Computed values

Calculations on Li2SiO3 in Cmc21 (at 300 K) with r²SCAN yield a median free path (heat carriers) of 46 nm, a median speed (heat carriers) of 4.3 km/s and a median lifetime (heat carriers) of 9.6 ps.

With HSE06 + SOC, we obtain for electrons in Ti2Mg3O7 in No. 36 a highest power factor over relaxation time (300 K) of 15 ×10¹⁰ W/(m K² s), a highest power factor over relaxation time (600 K) of 34 ×10¹⁰ W/(m K² s) and a highest power factor over relaxation time (900 K) of 42 ×10¹⁰ W/(m K² s).